HSE predicts that RbHg2TaF8 [P-31c] has a cell volume per atom of 24.1 Å3/atom.
HSE predicts that K2TeOF4 [Cmcm] has a calculated band gap E_g of 6.46 eV.
r2SCAN+rVV10 with independent particles and HSE06's gap predicts that PbBrCl3 [#2] (gap: HSE06, wavelength: 589, thickness: 500) has a polarization-dependent absorption edge shift of 0.36 eV, an optical absorption coefficient α at 589 nm of 0.00 per μm, a photovoltaic efficiency limit for an absorber thickness of 500 nm of 1.4 %, an IPA optical dielectric constant of 4.63 and an Abbe number of 15.3.
r2SCAN+rVV10 predicts that BiSeI (bismuth selenide iodide) [#12] has an enthalpy of formation of -0.49 eV atom⁻¹. In the lab, BiSeI (Pnma) shows a formation enthalpy of -27.2 kcal/mol (vapour pressure measurement).
r²SCAN gives LuMoC2 [P63/mmc] a cell volume per atom of 11.8 Å3/atom.
r²SCAN gives GaAl2Ge3 [#10] a calculated band gap E_g of 0.00 eV.
r²SCAN predicts that Cs2UO4 (caesium uranate) [#139] has a calculated E_g^dir of 2.08 eV.
r2SCAN+rVV10, from the Fermi surface predicts that Li2AgGe [#166] has a mean plasma energy ħω_p of 4.54 eV.